With PET-OMAD-S+D3(BJ) (machine-learned potential), we obtain for a (100)-oriented ordered Ga₀.₂Al₀.₈P surface in Imm2 (7.7 Å film) a γ_surf of 1.27 J/m^2. Calculations on the (11-20) surface of TiSi3C4 in P3m1 (4.7 Å film) with AM05 (remark: doubtful: it includes the strain energy of another functional's geometry) yield a γ_surf of 2.59 J/m^2. Calculations on neutral hydrogen at an interstitial site (Hᵢ) in Al₄TaTi in Amm2 (36-atom cell, from the pure elements) with PET-OMat-S (machine-learned potential) yield a formation enthalpy of 0.37 eV. Calculations on a freestanding sheet of ordered GeS₀.₅Se₀.₅ in P2₁/m (3 layers) with WC yield an electron band mass of 0.32 m_0.